Re at the Σ7 (321)[-111] symmetric tilt grain boundary in bcc Mo, area per solute atom of 0.93 nm² by RPBE (remark: the same calculation in r2SCAN missed its lab check) -> ΔE_seg for the most stable segregation site, bulk Mo substitutional reference (negative = attractive) -0.34 eV
W at the Mo(001)/TiN(001) coincidence interface, solute occupying an Mo site 2.9 Å from the interface plane, one per 0.79 nm², surface cells matched 8:9, rotated by 45°, TiN strained -0.7% and -0.7% by DFT (r2SCAN) (remark: not checked against measurements; an idealized interface, with no sites tried inside the TiN) -> impurity segregation energy with respect to the substitutional position in bulk Mo (negative = attractive) 0.16 eV